Simulation summary

DFT-LDA run on yttrium oxide YO₂ [Immm], lattice fixed to that of LaO₂ finished: calculated band-gap energy = 2.8 eV
DFT (r2SCAN) run on barium gold copper arsenide Ba₃Au₂Cu₂As₄ [P-3m1] finished: calculated band-gap energy = 0.0 eV
HSE12s+SOC run on yttrium scandium copper germanide YScCu₂Ge₂ [P3m1], lattice fixed to that of YScAu₂Ge₂ finished: calculated band-gap energy = 0.0 eV
hybrid DFT (HSE06) run on AsCHfTi [P-6m2] finished: calculated band-gap energy = 0.0 eV